Simulation summary

La₄PtSeTe₂ (Imma) by r2SCAN+SOC => electronic density of states near the Fermi level (within about 0.4 eV) 0.689 states/eV per atom
CrPt2Al (P4/mmm), neutral Cr vacancy, 32-atom cell by DFT (PBEsol) => electronic density of states near the Fermi level (within about 0.4 eV) 0.605 states/eV per atom, spin polarization around the Fermi energy 38.19 %, net spin magnetisation per cell 24.66 μB, highest spin moment of any atom 3.135 μB
ordered Ba₀.₂₅Ca₀.₇₅Pd₂ (P3m1), Ca-site Y (next to 4 Ca and 12 Pd), 1 in 9 by OFR2 => electronic density of states near the Fermi level (within about 0.4 eV) 0.417 states/eV per atom
Nb₄Pt (Fmmm) by r2SCAN meta-GGA => electronic density of states near the Fermi level (within about 0.4 eV) 0.971 states/eV per atom
HfNb₂AlC₂ (P6₃/mmc), Nb-site Cr, 8.33% Cr by r2SCAN meta-GGA => electronic density of states near the Fermi level (within about 0.4 eV) 0.303 states/eV per atom, spin polarization around the Fermi energy 3.50 %, net spin magnetisation per cell 2.589 μB, highest spin moment of any atom 2.326 μB
PtPb₂ (I4/mcm) by DFT (PBEsol) => electronic density of states near the Fermi level (within about 0.4 eV) 0.485 states/eV per atom
PtPd₃In₄ (R-3m), neutral H interstitial defect, 32-atom cell by DFT-LDA => electronic density of states near the Fermi level (within about 0.4 eV) 0.351 states/eV per atom
TiMoSn (I4/mmm), neutral Mo-on-Ti antisite, 30-atom cell by DFT-LDA => electronic density of states near the Fermi level (within about 0.4 eV) 0.800 states/eV per atom
MgGa₁₂ (Im-3) by DFT (PBEsol) => electronic density of states near the Fermi level (within about 0.4 eV) 0.383 states/eV per atom
LaAg₅ (P6/mmm), Ag-site Mg (6-fold site), 1 in 30 by DFT (PBEsol) => electronic density of states near the Fermi level (within about 0.4 eV) 0.629 states/eV per atom
Ca₃Mg₂Al (Cmmm), neutral Ca vacancy (next to 3 Al, 6 Ca and 5 Mg), 36-atom cell by DFT-LDA => electronic density of states near the Fermi level (within about 0.4 eV) 0.757 states/eV per atom
SrRh₂B₂ (Fddd) by HSE06 hybrid DFT => electronic density of states near the Fermi level (within about 0.4 eV) 0.139 states/eV per atom
PdCu₂Au₂ (C2/m) by DFT-LDA => electronic density of states near the Fermi level (within about 0.4 eV) 0.338 states/eV per atom
Ga₅AlN₃As₃ (P3m1), Ga-site Si (site 5 of 5), 1 in 15 by r2SCAN meta-GGA => electronic density of states near the Fermi level (within about 0.4 eV) 0.092 states/eV per atom
Hf₂ZrPd₉ (P4/mmm), neutral Pd vacancy (site 2 of 4), 24-atom cell by DFT (PBEsol) (remark: doubtful: the average over energy may be far from the value at the Fermi level itself, and can even change the other way) => electronic density of states near the Fermi level (within about 0.4 eV) 0.506 states/eV per atom
UNi₂Ge₂ (I4/mmm), U-site Y, 1 in 6 by r2SCAN meta-GGA => electronic density of states near the Fermi level (within about 0.4 eV) 0.725 states/eV per atom, spin polarization around the Fermi energy 2.39 %, net spin magnetisation per cell 2.018 μB, highest spin moment of any atom 2.258 μB
La₃Cu (Imm2), neutral Cu vacancy, 36-atom cell by HSE06 hybrid DFT => electronic density of states near the Fermi level (within about 0.4 eV) 0.912 states/eV per atom
CuO (P42/mmc), Pb substituting for Cu, 25% Pb by v2-sregTM => electronic density of states near the Fermi level (within about 0.4 eV) 0.435 states/eV per atom
TaNb₂Si₆ (C222) by MS1 => electronic density of states near the Fermi level (within about 0.4 eV) 0.305 states/eV per atom
La₅Pb₃C (P6₃/mcm) by r2SCAN+SOC => electronic density of states near the Fermi level (within about 0.4 eV) 0.740 states/eV per atom
Sr₂Ag₃ZnAl₄ (C222), Ag-site In (4-fold site), 1 in 9 by WC => electronic density of states near the Fermi level (within about 0.4 eV) 0.456 states/eV per atom
SnSi₅ (Cmc2₁), neutral Li interstitial defect, 36-atom cell by HSE06 hybrid DFT => electronic density of states near the Fermi level (within about 0.4 eV) 0.144 states/eV per atom
Pt₃Au (P4/mmm) by HSE06 hybrid DFT => electronic density of states near the Fermi level (within about 0.4 eV) 0.851 states/eV per atom
Mg₅Ni (P-62m), Mg-site Sn (next to 10 Mg and 2 Ni), 1 in 30 by DFT-LDA => electronic density of states near the Fermi level (within about 0.4 eV) 0.404 states/eV per atom
WRu3Si2 (P4/mmm), neutral W vacancy, 24-atom cell by rev-vdW-DF2 => electronic density of states near the Fermi level (within about 0.4 eV) 0.494 states/eV per atom
Mg₄Pd₃Au (R-3m) by HSE06 hybrid DFT => electronic density of states near the Fermi level (within about 0.4 eV) 0.297 states/eV per atom
Heusler FeCo₂Ge (Fm-3m), Co-site Zn, 1 in 16 by r2SCAN meta-GGA (remark: doubtful: the average over energy may be far from the value at the Fermi level itself, and can even change the other way) => electronic density of states near the Fermi level (within about 0.4 eV) 0.338 states/eV per atom, spin polarization around the Fermi energy -13.88 %
Pd₃In₂S₂ (R-3m), S-site N, 1 in 8 by SG4 => electronic density of states near the Fermi level (within about 0.4 eV) 0.410 states/eV per atom
La₂Ru₃CoGa₄ (C222) by r2SCAN+SOC (remark: doubtful: the average over energy may be far from the value at the Fermi level itself, and can even change the other way) => electronic density of states near the Fermi level (within about 0.4 eV) 0.668 states/eV per atom
BaNi3Ge2 (P63/mmc), In substituting for Ge, 1 in 12 by HSEsol => electronic density of states near the Fermi level (within about 0.4 eV) 0.446 states/eV per atom
W₂TiMoSe₈ (Pmm2), Se-site Br (next to 1 Mo and 2 W), 1 in 16 by r2SCAN+rVV10 => electronic density of states near the Fermi level (within about 0.4 eV) 0.340 states/eV per atom
NbMo3SSe7 (P3m1), neutral Mo vacancy (site 2 of 3), 36-atom cell by HSE03 => electronic density of states near the Fermi level (within about 0.4 eV) 0.332 states/eV per atom